We ran transition-state theory on ωB97M-V//r²SCAN+rVV10 on the etch step F2(g) → 2 F (near the surface, with no covalent bond to it), with none of the surface's bonds parted, where F isn't free, but shares its unpaired electron with O, 2.0 Å away (the first reaction of F2 near the Si-O back bond of (*O)SiF3; once the site has reacted with 2 HF) on F-covered α-cristobalite SiO2(101), 4.9 F per nm² (simulation cell with a 1.63 nm² cross-section parallel to the surface) (remark: r2SCAN+rVV10 missed its lab check on barriers; a spin crossing wasn't calculated; another bond may react more easily; its electronic state is in doubt) and found that its log10 of the rate of crossing the barrier in s⁻¹ (from the gas at 1 Torr, per free site, 25 °C) is -20.2, its log10 of the rate of crossing the barrier in s⁻¹ (from the gas at 1 Torr, per free site, 250 °C) is -10.2 and its log10 of the rate of crossing the barrier in s⁻¹ (from the gas at 1 Torr, per free site, 600 °C) is -4.7.